Calculated properties

- Cu1 Pd4 Se8 [#216]: r2SCAN meta-GGA formation energy per atom -0.30 eV/atom
- Cu8Zn [I4/mmm]: r2SCAN meta-GGA width of the energy range where the principal components of Re ε differ in sign 0.00 eV, mean imaginary dielectric constant ε₂ due to interband transitions at wavelengths of 800 to 2500 nm 6.0